Simulation summary

Calculations on the etch step (*O)3Si(CH3) + HF(g) + H2O(g) → (*O)2SiF(CH3) + *OH + H2O(g) (HF breaking the Si-O back bond, with H2O as the proton's relay) on single-silanol-terminated (101) surface of α-cristobalite SiO2 with a hydroxyl density of 4.9 nm⁻² (simulation box with 1.63 nm² in-plane area) with RPBE//r2SCAN+rVV10 (remark: not checked against measurements; a better way to the gas may need less) yield an energy required to desorb the volatile reaction product of 0.12 eV.